Simulation summary

optPBE-vdW gives Ti3MoCN3 (R3m) a near-Fermi-level density of states (DOS, window half-width ≈ 0.2 eV) of 0.420 states/eV per atom.
DSH predicts that Li2SrGeSe2S2 (Fmm2) has a calculated minimum direct band gap of 3.589 eV.